First-principles data

crystal & system & functional & remark & result \\
\hline
bare monoclinic HfO2(001) & C atom (bonded to H and 2 C) of intact adsorbed hexafluoroacetylacetone (enol), coverage 0.95 per nm² & r2SCAN ΔSCF on r2SCAN+rVV10 geometries & not checked against measurements; the surface is metastable, as it has a lower form; at best metastable, as a reacted form is lower; a bond of the surface opens & C 1s core-level shift relative to C bonded to H and 2 C in gas-phase Hhfac -1.39 eV; initial-state part of the C 1s shift (relative to C bonded to H and 2 C in gaseous Hhfac) -0.01 eV; final-state (screening) part of the C 1s shift (relative to C bonded to H and 2 C in gaseous Hhfac) -1.38 eV \\
hydroxylated (101) face of α-cristobalite SiO2 with 4.9 OH nm⁻² present as single silanols & band of the bend of CH bonded to two C and Hf (mixed with the C-C stretch of CH bonded to two C and Hf; the 2nd highest in wavenumber of 5 such; 2 modes per cell) at the reacting site before the step O-Hf(C5H5)(OH)2* + H2O → O-Hf(OH)3* + CpH (earlier: HfCp(NMe2)3 binds at O-H and loses NMe2 as HNMe2, then H2O replaces the grafted group's NMe2 with OH, releasing HNMe2 (twice)), cell area 1.6 nm² & rev-vdW-DF2 & such values missed their lab check in r2SCAN+rVV10 & intensity-weighted mean harmonic frequency 1053 cm^-1 \\